compound	symmetry	case	functional	remark	energy of substitution [eV]
MgCd2Se3	P1	N on the Se site (site 1 of 6), 1 out of 12	r2SCAN+D3(BJ)	doubtful: it includes the strain energy of another functional's geometry	3.66
CaCo6As4	P-6m2	Ir substituting for Co (11-fold site), 1 in 18	r2SCAN meta-GGA	doubtful: the cells may be in different spin or electronic states, so their differences needn't come from the stated change	-0.23
Pt3AgCu2Al2	Pmmm	Pd on the Cu site, 1 out of 8	PET-OMAD-S (machine-learned potential)	-	-0.31
K2ScRuO6	Fm-3m	Ba substituting for K, 1 in 8	r2SCAN meta-GGA	doubtful	-4.15
Ga4AlP3As2	R3m	Cd on the Ga site (site 1 of 4), 1 out of 16	DFT (PBEsol)	-	1.32
Ga2TeS	Cm	Si on the Ga site (site 1 of 6), 1 out of 18	r2SCAN+D3(BJ)	doubtful	1.60
Sc3BPb	R-3m	Al on the Pb site, 1 out of 7	DFT (PBEsol)	-	1.10
ScRh6As4	P-6m2	Sb on the As site (9-fold site), 1 out of 12	OFR2	doubtful: it includes the strain energy of another functional's geometry	0.43